tetragonal Mg5PdSn (space group P4/mmm, no. 123); PBEsol+SOC; density of states within about 0.2 eV of the Fermi level: 0.280 states/eV per atom
tetragonal TiIr2Al (space group I4/mmm, no. 139); HSEsol+SOC; density of states within about 0.2 eV of the Fermi level: 0.185 states/eV per atom; mean Fermi velocity: 8.879 10⁵ m/s
tetragonal LaAg2GeSi (space group I4mm, no. 107); PBEsol; density of states within about 0.2 eV of the Fermi level: 0.257 states/eV per atom; shear modulus (Hill average): 55.99 GPa; Young's modulus (Hill average): 141.5 GPa; elastic constant C11: 164.5 GPa; elastic constant C12: 54.69 GPa; elastic constant C13: 75.60 GPa
Sc3SbSe2 (space group Immm), at 0.5 GPa; AM05; density of states within about 0.2 eV of the Fermi level: 0.511 states/eV per atom
Al2In (space group Pmmn), on the lattice of Mg2In; LDA; density of states within about 0.2 eV of the Fermi level: 0.478 states/eV per atom
tetragonal LaO2 (space group I41/amd, no. 141); optB88-vdW; density of states within about 0.2 eV of the Fermi level: 1.966 states/eV per atom; energy relative to the Immm structure: 461.1 meV/atom
cubic Mn3Cu (space group Pm-3m, no. 221); HISS (remark: doubtful: the run may have ended in a false, metastable or unconverged electronic or spin state); density of states within about 0.2 eV of the Fermi level: 0.483 states/eV per atom; spin polarisation near the Fermi level: -26.99 %; largest spin moment on one atom: 1.484 μB
rhombohedral Cr3N2 (space group R-3m, no. 166), [1-100] axis strained uniaxially by -0.8%; r2SCAN; density of states within about 0.2 eV of the Fermi level: 0.694 states/eV per atom; energy relative to the unstrained cell: 0.848 meV/atom; uniaxial stress, positive in tension: -4.131 GPa
tetragonal Ba2Y2LiAg3 (space group I4mm, no. 107), [001] axis strained uniaxially by -1.5%; LDA; density of states within about 0.2 eV of the Fermi level: 0.822 states/eV per atom; energy relative to the unstrained cell: 0.812 meV/atom; uniaxial stress, positive in tension: -0.739 GPa
NbTi (space group Cmmm), on the lattice of NbAl; r2SCAN+rVV10; density of states within about 0.2 eV of the Fermi level: 1.542 states/eV per atom; mean Fermi velocity: 3.782 10⁵ m/s
trigonal HfTiSe2Te2 (space group P-3m1, no. 164); r2SCAN-L; density of states within about 0.2 eV of the Fermi level: 0.431 states/eV per atom
LaAgAs (space group P63/mmc); r2SCAN; density of states within about 0.2 eV of the Fermi level: 0.880 states/eV per atom